Simulation summary

* rock salt hafnium nitride (space group Fm-3m, #225), (001) slab, film 18.2 angstroms in thickness: RPBE WF 1.8 eV [lab value: HfN (Fm-3m): work function 3.7 eV]
* hexagonal silver arsenide (space group P63/mmc, #194), (0001) slab, film 9.6 angstroms in thickness: r2SCAN WF 4.6 eV
* dicopper antimonide, slab model of the (100) surface, around 8 Å in thickness: PBE WF 4.7 eV
* HfTi3, slab model of the (0001) surface, around 9 Å in thickness: LDA WF 4.6 eV